Within r2SCAN+rVV10, the reaction HCl(g) → HCl(surface, split or whole) on rearranged form of amorphous Al2O3 with OH, after adsorbing 1.8 HCl per nm² (1.11 nm² cell) (remark: not checked against measurements; a rebuilt layer, which a real surface needn't reach; one patch of a glass that a learned potential made) is found to have a mean reaction energy (from zero up to this coverage) of -1.40 eV and a mean reaction energy (from 0.9 per nm² up to this coverage) of -1.54 eV. gaseous [GaH2(OiPr)]2 was studied in PBE0-D3(BJ), where its Ga-H distance (centre to ligand) equals 1.551 Å, its Ga-O distance (centre to ligand) equals 1.947 Å, its intrinsic atomic orbital charge on the central Ga equals 0.66 e, its Bader charge on the central Ga equals 1.46 e and its distance between the two central atoms equals 2.946 Å. Within dielectric-dependent range-separated hybrid r2SCAN, Ti_W defect in a free-standing 2H-WSe₂ monolayer (remark: such values missed their lab check) is found to have a transition level above valence band (-1/-2) of 1.91 eV, a transition level below conduction band (-1/-2) of 0.67 eV and a transition level relative to the vacuum level (-1/-2) of -3.86 eV. The exchange of a solute Hf atom with a neighboring Rh vacancy in cubic Rh in Fm-3m, no. 225 (jump vector (0, 0.5, 0.5) in fractional coordinates, jump length 2.69 Å) was studied in PBEsol (remark: not checked against measurements), where its energy barrier equals 1.05 eV.